Calculated properties

[SevenNet-0 (machine-learned potential)] SrGeNb2O8 [C2/m] (remark: without LO-TO splitting): highest Γ-point phonon frequency = 890 cm⁻¹
[M08-HX] Hg5S2Se3 [R3m], on the lattice of Cd5S2Se3: calculated lowest direct bandgap = 2.240 eV